gaseous WBr5, name: tungsten pentabromide
functional: binary-encounter-Bethe (BEB) theory on Hartree-Fock orbitals with an ωB97M-V threshold
remark: not checked against measurements; its ionization threshold is unsure; Hartree-Fock's electronic state may differ from DFT's
total electron-impact ionization cross section Q_ion(70 eV): 23.1 Å²
total electron-impact ionization cross section Q_ion(100 eV): 21.8 Å²
total electron-impact ionization cross section Q_ion(200 eV): 16.5 Å²
total electron-impact ionization cross section Q_ion(500 eV): 9.35 Å²
total electron-impact ionization cross section Q_ion(1000 eV): 5.58 Å²

hydroxylated α-cristobalite SiO2(101) (single silanols, 4.9 OH/nm²), surface O atom (bonded to Si, and to Hf of the adsorbate; 0.4 Å below the adsorbate-free surface's top heavy atom) beside the adsorbed product of the step O-H* + Hf(OiPr)4 → O-Hf(OiPr)3* + iPrOH, coverage 0.61 per nm²
functional: HSE06 ΔSCF on r2SCAN+rVV10 geometries
remark: its lab check passed, but had no case like this; the product may have lower forms
O 1s BE (vs. E_vac of the adsorbate-free surface, one-point calibration to experiment): 536.78 eV
O 1s BE shift from the substrate signal: -1.17 eV

Sn-substitutional Se in freestanding ML 1T-SnSe2
functional: rev-vdW-DF2
remark: not checked against measurements
formation enthalpy of the neutral defect relative to solid Se and α-Sn: 1.47 eV
neutral defect formation energy (Sn-rich): 1.88 eV
neutral defect formation energy (Se-rich): 0.66 eV

aniline adsorbed on hydroxylated bixbyite Y2O3(111), with 3.1 bridging OH per nm², coverage 0.52 per nm², intact
functional: r2SCAN+rVV10
remark: not checked against measurements; a bond of the surface opens
electronic adsorption energy ΔE_ads, exothermic negative: -1.44 eV

clean Si(001)-2×1, reaction AsH2C(CH3)3(g) → AsHC(CH3)3* + H* (dissociative adsorption) at the two atoms of one dimer (bare Si and bare Si), 2.36 nm² cell
functional: r2SCAN+rVV10
As-Si bond length of the newly formed bond in the product: 2.38 Å
H-Si bond length of the newly formed bond in the product: 1.49 Å

am-InGaZnO4, Zn atom (bonded to 5 O; to 4 O without the defect; 3.89 Å from the defect) at an O vacancy (charge +2; the missing O was bonded to 2 Ga and 1 Zn; nearest metals Zn at 1.9 Å, Ga at 2.1 Å, Ga at 2.7 Å, In at 3.6 Å and Ga at 3.8 Å)
functional: r2SCAN meta-GGA
remark: not checked against measurements; a learned potential made the glass; includes a lasting rearrangement of the glass; without the cell's charged background, about 0.2 eV higher per unit of positive charge; with the core hole its sign may differ
initial-state Zn 1s core-level binding energy shift relative to the Zn average in the defect-free film: -0.33 eV
initial-state Zn 1s core-level shift (CLS) from the same atom's binding energy in the pristine structure: -0.48 eV

clean (110) surface of tungsten, reaction C4H9* + H2O → C4H10 + OH* at a full inhibitor layer of butanethiol (bound by BuSH → C4H9* + S* + ½ H2; 2.7 per nm²), 1.48 nm² cell
functional: r2SCAN+rVV10
dTS(H–C) of the bond formed in the reaction: 1.76 Å
O–H separation at the saddle point for the bond that breaks: 1.01 Å
smallest of the 4 scissile carbon–tungsten bond distances at the transition state: 2.33 Å
longest of the 4 scissile C–W bond lengths in the TS geometry: 3.75 Å
lower limit of the transition-state imaginary frequency: 89 cm⁻¹
ZPE correction to the transition-state energy, relative to the separated reactants: 0.10 eV

[Ru(C3H6NO3)(H2O)4]2+ in water, octahedral, doublet, ligand bound by 1 amine N and 1 carboxyl O, protonated at alcohol O; ligand, in any protonation state: L-serinate
functional: ωB97M-V/SMD//B3LYP-D4 with no outer waters
Ru–O(carboxyl) Wiberg bond index: 0.55
Ru–ligand Wiberg bond order (amine N donor): 0.48
lowest Ru–H2O bond order (Wiberg): 0.27
maximum Ru–OH₂ Wiberg bond index: 0.42